Computed values

1. YCp3 adsorbed on bare Cu(111), coverage 1.14 per nm², intact: vdW-DF2 (remark: the same calculation in r2SCAN+rVV10 missed its lab check) ΔE_ads (negative means binding) -0.59 eV
2. gas-phase reaction CH3CH(CH3)NHCCH → CH3CHCH2 + CHCNH2: ωB97M(2)//PBE0-D3(BJ) (remark: the same calculation in ωB97M-V missed its lab check on main-group barriers) ΔH‡ at 298 K for one step 293.7 kJ mol⁻¹
3. Rh(EtCp)(CO)2 adsorbed on Rh(111): optB88-vdW//rev-vdW-DF2 (remark: the same calculation in rev-vdW-DF2 missed its lab check) binding energy to the surface (negative if bound) -3.41 eV, formation energy ΔEf with respect to solid rhodium and gaseous CH4, H2O and H2 7.63 eV
4. initially clean Mo(110) surface with H at a coverage of 3.6 × 10¹⁴ cm⁻², recoil ejection of Mo from the surface, kick along the outward normal to the Mo atom, which has 10 Mo-Mo and 1 Mo-H bonds to the surface and lies 1.07 Å below the highest atom, 0.84 nm² cell at 0 K, one trajectory after a recoil of 8.206 eV: r2SCAN molecular dynamics magnetic moment from the spin density inside the Mo's atomic spheres at a simulation time of 13.99 fs 0.00 Bohr magnetons, magnetic moment from the spin density inside the Mo's atomic spheres at a simulation time of 27.19 fs 2.17 Bohr magnetons, magnetic moment from the spin density inside the Mo's atomic spheres at a simulation time of 42.59 fs 3.11 Bohr magnetons, magnetic moment from the spin density inside the Mo's atomic spheres at a simulation time of 60.19 fs 3.80 Bohr magnetons, magnetic moment from the spin density inside the Mo's atomic spheres at a simulation time of 79.99 fs 4.13 Bohr magnetons, magnetic moment from the spin density inside the Mo's atomic spheres at a simulation time of 104.19 fs 4.32 Bohr magnetons
5. H-terminated Si(110) (one H per top-layer Si atom), SiH4 adsorbed, in-plane cell area 1.25 nm²: optB88-vdW//r2SCAN+rVV10 (remark: not checked against measurements) adsorption energy for molecular (undissociated) adsorption, negative if favorable -0.21 eV
6. a 2-atom W cluster on bare TiN(111), ending in Ti, lowest form found, unreacted with the surface: RPBE (remark: the same calculation in r2SCAN+rVV10 missed its lab check; the program warned about an electronic state; the slab's magnetism may be an artefact) island binding energy per atom with respect to well-separated adatoms (> 0 if bound) 0.80 eV, energy to remove one atom from the cluster as an isolated adatom 1.61 eV, formation energy per atom relative to the bulk metal 1.76 eV, binding energy per atom relative to free atoms (positive = bound) 5.90 eV
7. solid Ca(C14H23)2(thf) (C14H23 has SMILES CC(C)c1cc(C(C)C)c(C(C)C)[cH-]1), molecular crystal, space group C2/c, 2 formula units per primitive cell, hypothetical packing copied from the Sr analogue: rev-vdW-DF2 mass density 1.108 g/cc, unique-axis lattice constant 12.441 Å
8. β-Si3N4(0001) with 6.0 OH and 6.0 NH per nm², Hf(NO3)4 adsorbed, 1.50 nm² cell, gas at 10 Pa: transition-state theory on rev-vdW-DF2//r2SCAN+rVV10 (remark: not checked against measurements; includes a surface proton's move; the slab has a lower form) log10 of the equilibrium fractional coverage of the molecular (non-dissociated) precursor state at 250 °C, ignoring its reactions -2.0
9. amorphous InGaZnO4, In atom (bonded to 6 O; 3.65 Å from the defect) at an O vacancy holding two H (charge 0; as two H on metals; the missing O was bonded to 3 In and 1 Zn; nearest metals In at 2.1 Å, In at 2.3 Å, Zn at 2.3 Å, In at 2.4 Å and Zn at 2.9 Å): HSE06 on r2SCAN geometries (remark: such values missed their lab check, which had only other elements; a learned potential made the glass; includes a lasting rearrangement of the glass) ¹¹⁵In NQCC (C_Q) -348 MHz
10. La:ZrO2 (polar Pca2_1, 12.5% cation substitution, dopants clustered on adjacent sites, compensating vacancies on 3.12% of O sites), variable-cell relaxation to zero stress, Zr28La4O62 supercell: r2SCAN+rVV10 (remark: the polar phase is strongly distorted) cell volume per cation 35.28 Å3, mean polar displacement of the anions from their fluorite sites 0.206 Å
11. fluorinated monoclinic ZrO2(001), with 7.5 bridging F per nm², after adsorbing 0.9 HF per nm², 1.07 nm² cell: r2SCAN+rVV10 q_F from Bader charge analysis, averaged over added F with 1 Zr in the first coordination shell -0.70 e, mean F-Zr bond length for added F bonded to 1 Zr 1.930 Å
12. Ag interstitial near the amorphous HfO2/amorphous In3GaZn2O8 interface, 0.5 Å into the amorphous In3GaZn2O8 from interface 2, bonded to 4 O at charge +3, bonded to 3 O + 1 Zn at charge +1: TASK (remark: one site in one model; the glass itself may hold the carrier; includes a wider rearrangement of the stack; the same calculation in HSE06 missed its lab check) Et − Ev (+2/+1), a-In3GaZn2O8 0.23 eV
13. amorphous In2O3, O atom (bonded to 4 In at 2.08 to 2.29 Å), defect-free quenched configuration #4: r2SCAN with semicore states (remark: such values missed their lab check; a learned potential made the glass) C_Q (e²qQ/h) of ¹⁷O -2.80 MHz
14. (100)-(2×1) Si0.5Ge0.5 with one Cl on each dimer atom, etch step (*Si)SiCl3 + *Ge-Cl → *Si-*Ge + SiCl4(g), where the two that stay were already bonded before the step (SiCl4 leaving, with a neighbour's Cl; once the site has reacted with 2 HCl), 1.22 nm² slab cell: transition-state theory on RPBE//r2SCAN+rVV10 (remark: r2SCAN+rVV10 missed its lab check on barriers; includes the strain of a crowded layer; one random arrangement of the alloy) log10[k(25 °C)/s⁻¹] for crossing the barrier 2.9, log10[k(250 °C)/s⁻¹] for crossing the barrier 7.4, log10[k(600 °C)/s⁻¹] for crossing the barrier 9.8
15. the gas-phase dissociative electron attachment e⁻ + EtSH → CH2CH2SH⁻ (as loosely held pieces) + H, parent molecule: ethanethiol: r2SCAN-D4//ωB97X-D3(BJ) (remark: not checked against measurements) Eth (thermochemical, 0 K) 2.24 eV
16. bilayer of a-Al2O3 on top of a-SiO2, O atom (bonded to 4 Al at 1.75 to 2.28 Å; 2.1 Å from the defect's centre; 5.5 Å into the amorphous Al2O3 from the interface) at an O vacancy (charge +2; 4.4 Å into the amorphous Al2O3 from the interface) in a stack: r2SCAN ΔSCF on HSE06 geometries (remark: atoms' shifts narrowly missed their lab check; one small model of the interface; includes a wider rearrangement of the stack; not converged with the cell's size) ΔEB(O 1s) referenced to the average line position inside the a-Al2O3 layer without the defect 0.89 eV